First-principles data

Si(111) terminated with 1 ML Cl (one per top Si atom) and carrying an extra 1.7 Cl/nm², 1.15 nm² surface cell
functional: r2SCAN+rVV10
remark: a rebuilt layer, which a real surface needn't reach; from a provisional projection
bond-averaged Cl-Si ICOHP for added Cl atoms with Si coordination number 1: -6.78 eV
avg. Cl-Si bond order from ICOBI, added Cl on 1 Si: 0.81

Si0.5Ge0.5(100), with OH on each dimer's Si and H on its Ge, on alternate sides of the row, after replacing 2.4 OH per nm² by Cl, 1.23 nm² surface cell
functional: r2SCAN+rVV10
remark: from a provisional projection; one random arrangement of the alloy
bond-averaged Cl-Si ICOHP for added Cl atoms with Si coordination number 1: -6.98 eV
avg. Cl-Si bond order from ICOBI, added Cl on 1 Si: 0.88